Calculated properties

Q: What does ωB97M-V//ωB97X-D3(BJ) give for the gas-phase abstraction Si(CH3)3(N(CH3)2) + NH2 → Si(CH3)3(N(CH2)(CH3)) + NH3?
A: The Eckart transmission coefficient for the highest-energy transition state at 100 °C is 1.9, the Eckart transmission coefficient for the highest-energy transition state at 200 °C is 1.5, the Eckart transmission coefficient for the highest-energy transition state at 300 °C is 1.3 and the Eckart transmission coefficient for the highest-energy transition state at 400 °C is 1.2.

Task: estimate the ωB97M-V//ωB97X-D3(BJ) result for the gas-phase protolysis Ti(N(CH3)2)3Cp + HI → Ti(N(CH3)2)2CpI + HN(CH3)2.
Answer: Eckart transmission coefficient for the highest-energy transition state at 100 °C 1, Eckart transmission coefficient for the highest-energy transition state at 200 °C 1, Eckart transmission coefficient for the highest-energy transition state at 300 °C 1 and Eckart transmission coefficient for the highest-energy transition state at 400 °C 1

Task: estimate the ωB97M-V//ωB97X-D3(BJ) result for the gas-phase protolysis Ta(N(CH3)2)5 + CH3CH(CH3)OH → Ta(CH3CH(CH3)O)(N(CH3)2)4 + HN(CH3)2.
Answer: Eckart transmission coefficient for the highest-energy transition state at 100 °C 1, Eckart transmission coefficient for the highest-energy transition state at 200 °C 1, Eckart transmission coefficient for the highest-energy transition state at 300 °C 1 and Eckart transmission coefficient for the highest-energy transition state at 400 °C 1

Q: What does ωB97M-V//ωB97X-D3(BJ) give for the vapor-phase oxidative addition reaction between Ir(acac)(CO)2 and HBr yielding IrH(acac)Br(CO)2 (acac: acetylacetonate)?
A: The Eckart transmission coefficient for the highest-energy transition state at 100 °C is 1.2, the Eckart transmission coefficient for the highest-energy transition state at 200 °C is 1.1, the Eckart transmission coefficient for the highest-energy transition state at 300 °C is 1.1 and the Eckart transmission coefficient for the highest-energy transition state at 400 °C is 1.

Task: estimate the ωB97M-V//ωB97X-D3(BJ) result for the gas-phase formation of TaH2Cl3 and SiH3Cl from TaHCl4 and SiH4 via ligand exchange.
Answer: Eckart transmission coefficient for the highest-energy transition state at 100 °C 1, Eckart transmission coefficient for the highest-energy transition state at 200 °C 1, Eckart transmission coefficient for the highest-energy transition state at 300 °C 1 and Eckart transmission coefficient for the highest-energy transition state at 400 °C 1

Q: What does ωB97M-V//ωB97X-D3(BJ) give for the protolytic cleavage of a ligand from ReF6 by (CH3)3CNH2 yielding Re((CH3)3CNH)F5 and HF in the gas phase?
A: The Eckart transmission coefficient for the highest-energy transition state at 100 °C is 1.2, the Eckart transmission coefficient for the highest-energy transition state at 200 °C is 1.1, the Eckart transmission coefficient for the highest-energy transition state at 300 °C is 1.1 and the Eckart transmission coefficient for the highest-energy transition state at 400 °C is 1.1.

Task: estimate the ωB97M-V//ωB97X-D3(BJ) result for RuF5 + CH3CH2OH → Ru(CH3CH2O)F4 + HF (gas-phase protonolysis).
Answer: Eckart transmission coefficient for the highest-energy transition state at 100 °C 1, Eckart transmission coefficient for the highest-energy transition state at 200 °C 1, Eckart transmission coefficient for the highest-energy transition state at 300 °C 1 and Eckart transmission coefficient for the highest-energy transition state at 400 °C 1

Task: estimate the ωB97M-V//ωB97X-D3(BJ) result for the gas-phase abstraction Ti(CH3CH(CH3)O)4 + CH3 → Ti(CH3CH(CH3)O)3(CH3C(CH3)O) + CH4.
Answer: Eckart transmission coefficient for the highest-energy transition state at 100 °C 3.6, Eckart transmission coefficient for the highest-energy transition state at 200 °C 2.2, Eckart transmission coefficient for the highest-energy transition state at 300 °C 1.7 and Eckart transmission coefficient for the highest-energy transition state at 400 °C 1.5

Q: What does ωB97M-V//ωB97X-D3(BJ) give for the gas-phase protolysis SiHCl(OH)2 + H2O → SiH(OH)3 + HCl?
A: The Eckart transmission coefficient for the highest-energy transition state at 100 °C is 1, the Eckart transmission coefficient for the highest-energy transition state at 200 °C is 1, the Eckart transmission coefficient for the highest-energy transition state at 300 °C is 1 and the Eckart transmission coefficient for the highest-energy transition state at 400 °C is 1.

Task: estimate the ωB97M-V//ωB97X-D3(BJ) (ωB97X-V for some structures) result for the gas-phase insertion RuOF4 + SiF2 → RuO(SiF3)F3.
Answer: Eckart transmission coefficient for the highest-energy transition state at 100 °C 1, Eckart transmission coefficient for the highest-energy transition state at 200 °C 1, Eckart transmission coefficient for the highest-energy transition state at 300 °C 1 and Eckart transmission coefficient for the highest-energy transition state at 400 °C 1

Q: What does ωB97M-V//ωB97X-D3(BJ) give for Ti(OH)3Br + H2O → Ti(OH)4 + HBr (gas-phase protonolysis)?
A: The Eckart transmission coefficient for the highest-energy transition state at 100 °C is 1, the Eckart transmission coefficient for the highest-energy transition state at 200 °C is 1, the Eckart transmission coefficient for the highest-energy transition state at 300 °C is 1 and the Eckart transmission coefficient for the highest-energy transition state at 400 °C is 1.

Q: What does ωB97M-V//ωB97X-D3(BJ) give for the gas-phase protolysis WH2Cp2 + HBr → WHCp2Br + H2?
A: The Eckart transmission coefficient for the highest-energy transition state at 100 °C is 1.3, the Eckart transmission coefficient for the highest-energy transition state at 200 °C is 1.2, the Eckart transmission coefficient for the highest-energy transition state at 300 °C is 1.1 and the Eckart transmission coefficient for the highest-energy transition state at 400 °C is 1.1.